Calculated properties

YMnCrSi$_{2}$ (space group I$\bar{4}$m2), substitutional Cu impurity at the Mn site, substituted fraction x = 1/5 by MS1 (remark: doubtful: it includes the strain energy of another functional's geometry) => substitutional energy 0.4 eV
LaPdGa$_{2}$Al$_{4}$ (space group P4/mmm), neutral missing Ga atom, 32-site supercell by DFT (r2SCAN) => average outward movement of the atoms coordinating the defect site -0.137 angstrom, largest displacement of a host atom 0.198 angstrom